Simulation summary

ordered Mg₀.₂₅Zn₀.₇₅Se (P4̄3m), substitutional Pt impurity at the Zn site, an ordered alloy by r²SCAN (remark: this charge state isn't settled) => distance from the Pt atom to its nearest neighbour, Se (charge +1) 2.49 Å, displacement of the Pt atom from the lattice site (charge +1) 0.01 Å
MgZn7Se8 (F-43m), interstitial Pt, an ordered alloy by r²SCAN => distance from the Pt atom to its nearest neighbour, Se (charge +1) 2.38 Å, distance from the Pt atom to its nearest neighbour, Zn (charge 0) 2.36 Å